Simulation summary

## ordered Ga0.2Al0.8As(010) slab [#8], d_slab = 6.0 Å
DFT (r2SCAN) results
CBM depth below vacuum: 4.92 eV

## Mg3ZnO4 [C2/m]
rigid-ion Morse (force field) results
mean atomic volume: 9.4 Å^3/atom

## BiSbSeTe2 [#160]
PBE+D3(BJ) results
elastic stiffness coefficient c33: 51.21 GPa
elastic stiffness coefficient c44: 35.92 GPa
Hill-averaged Poisson ratio: 0.243

## TiRuO4(100) slab [#65], d_slab = 6.5 Å
r2SCAN+D3(BJ) results
valence band maximum below the vacuum level: 5.82 eV

## MgSnZn6O8 [Cm]
MACE-MPA-0 (machine-learned potential) results
maximum zone-centre phonon frequency ω_max of the modelled cell: 522.4 1/cm

## WMo6(110) slab [#12], d_slab = 8.7 Å
DFT-PBE results
surface energy per unit area: 3.02 J/m2

## ordered In0.75Ga0.25N [#156], neutral Ga vacancy (VGa), 32 atoms per supercell
DFT-PBE results
mean outward NN displacement Δr around the defect: 0.328 Å
displacement d_max of the most displaced host atom: 0.329 Å

## Cu3AgI4 [#215]
MACE-MPA-0 (machine-learned potential) results
isotropic shear modulus μ (Hill approximation): 10.34 GPa
Young's modulus (Voigt–Reuss–Hill average): 28.27 GPa
maximum zone-centre phonon frequency ω_max of the modelled cell: 127.0 1/cm
enthalpy of mixing ΔH_mix from the F-43m end members CuI and AgI: 10.37 meV atom⁻¹

## PtNiSi2(100) slab [#31], d_slab = 3.5 Å
DFT-PBE results
density of states N(E) averaged over approximately E_F ± 0.2 eV: 0.616 states/eV per atom

## SnSi5(11-20) slab [#156], d_slab = 6.0 Å, hydrogen termination
PBE0 results
valence band maximum below the vacuum level: 5.61 eV

## CaMg4Y [#216], Mn atom occupying a Mg lattice site (MnMg), 1 out of 16
DFT (r2SCAN) results
substitutional energy: 0.39 eV

## GaAl2PAs2 [P3m1], Ge substituting for As (next to 4 Al), 1 in 8
DFT-PBE results
substitutional energy: 1.77 eV

## MoGeSi [#31], W atom occupying a Mo lattice site (WMo) (next to 5 Ge and 4 Si), 25% W doping
DFT (LDA) results
length of lattice vector a: 3.364 Å
b lattice parameter: 6.160 Å
unit cell dimension c: 8.412 Å
average distance from the impurity site to the 9 nearest atoms: 2.617 Å
ΔV_atom/V_atom: 0.149 %

## 1T-TiSe2 [#164], freestanding sheet, 5L
vdW-DF results
electron work function: 5.40 eV

## ordered Ga0.2Al0.8Sb(100) slab [#44], d_slab = 6.5 Å
DFT-PBEsol results
remark: doubtful
electron work function: 4.85 eV

## TaIrSi2(100) slab [#31], d_slab = 4.1 Å
MACE-MPA-0 (machine-learned potential) results
surface energy per unit area: 1.23 J/m2

## Nb2Ti2C3N [#139]
MACE-MPA-0 (machine-learned potential) results
B_0: 294 GPa

## C15 MgCu2, Pt atom occupying a Cu lattice site (PtCu), 1 out of 16
DFT-PBE results
substitutional energy: -1.20 eV

## AuCu2(11-20) slab [#164], d_slab = 4.1 Å
DFT (LDA) results
density of states N(E) averaged over approximately E_F ± 0.2 eV: 0.318 states/eV per atom

## ordered La2S1.5Se1.5 [#26]
PBE+D3(BJ) results
ΔE_f: -2.21 eV/atom

## InGaAlAs3 [Imm2], (010) surface, 4.2 Å film
DFT-PBE results
valence band maximum below the vacuum level: 5.21 eV

## LiGeTaO5 [C2/c], neutral Ta-on-Ge antisite, 32-atom cell, from the pure elements
MACE-MPA-0 (machine-learned potential) results
defect formation energy: -3.14 eV

## ScGeBiTe4 [R3m]
rev-vdW-DF2 results
remark: without LO-TO splitting
highest Γ-point phonon frequency: 218 1/cm

## SbNbSe4, Pb atom occupying a Sb lattice site (PbSb) in a sheet, with 25% lead and +3% equibiaxial strain in the sheet plane
DFT-PBEsol results
electron work function: 5.58 eV

## ScSbSTe2 [R3m], sheet, 1 layer
PBE+D3(BJ) results
energy of cleavage: 0.65 J/m2

## ZrGeO4(100) slab [#119], d_slab = 5.7 Å
hybrid DFT (HSE06) results
valence band maximum below the vacuum level: 7.50 eV

## Ti3CN2(100) slab [#12], d_slab = 9.0 Å
SevenNet-l3i5 (machine-learned potential) results
surface energy per unit area: 2.76 J/m2

## wurtzite BN(10-10) slab, d_slab = 11.1 Å
DFT-PBE results
valence band maximum below the vacuum level: 6.43 eV

## LaY3P4(100) slab [#139], d_slab = 11.6 Å
DFT-PBE results
remark: doubtful
density of states N(E) averaged over approximately E_F ± 0.2 eV: 0.055 states/eV per atom

## Y2HfO5(001) slab [#63], d_slab = 10.9 Å
HSE06@PBE results
computed band gap E_g: 4.53 eV

## VF4, Mo substituting for V in a sheet, 1 in 4
DFT (LDA) results
total spin magnetic moment of the cell: 3 Bohr magnetons
largest on-site spin moment: 0.981 Bohr magnetons

## chalcopyrite AgAlSe2, Hg atom occupying an Al lattice site (HgAl), 1 out of 8
RPBE results
remark: doubtful: it includes the strain energy of another functional's geometry
substitutional energy: 2.64 eV